Calculated properties

formula; symmetry; system; method; theoretical VBM–CBM gap [eV]
ordered Ga0.2Al0.8N; I4/m; -; r2SCAN+rVV10; 4.12
Ti3B4; Immm; -; LDA; 0.00
RuPtNi2; I-4m2; (100) surface, 7.3 Å film; HSE06; 0.00
LiNi2Si(110) surface; Fm-3m; 7.7 Å thick; mBEEF; 0.00